* KAsP2S6 (P21): r2SCAN, of the electrons alone, at long wavelengths birefringence 0.423, refractive index 2.311
* sodium bismuth telluride (Na₃BiTe₄) (I4̄3m): r2SCAN+rVV10 volume 31.8 Å³ per atom
* AlPBr₄Cl₄ (F4̄3m): r2SCAN+D4 net magnetic moment 0.00 μB per atom
* lithium yttrium copper phosphide (LiYCu₂P₂) (P3̄m1): r2SCAN formation energy -0.91 eV per atom
* Tl₂Ge₂Se₅ (C2/c), temperature: 300, mass of: Tl, mass: 132.9: Boltzmann equation in r2SCAN+rVV10, with Tl's mass set to 132.9 share of the lattice thermal conductivity that is tunnelling between modes at 300 K by the Boltzmann equation in r2SCAN, with one element's mass changed 38 %, share of the heat-carrying phonons' scattering that is by four-phonon collisions at 300 K by the Boltzmann equation in r2SCAN, with one element's mass changed 17 %, free path beyond which half of the heat is carried at 300 K by the Boltzmann equation in r2SCAN, with one element's mass changed 17.1 nm
* Zr₂CS MAX phase: r2SCAN plasma energy in r2SCAN 3.27 eV, resistivity at 300 K of a square wire 8 nm wide in r2SCAN 37.5 μΩ cm, phonon-limited resistivity at 77 K by Ziman's formula in r2SCAN 1.32 μΩ cm, rise of the phonon-limited resistivity with temperature at 300 K in r2SCAN 0.44 % per K, Drude lifetime of the electrons at 300 K 28.4 fs, ratio of the highest to the lowest resistivity by direction in r2SCAN 2.02
* SrBi intermetallic (Pm3̄m): LDA density 7.54 g/cm³, states at Fermi level 0.89 per eV per atom
* NbS2Br2 (C2/m): DD-r2SCANH with spin-orbit coupling excess of the least direct gap over the band gap by DD-r2SCANH 0.01 eV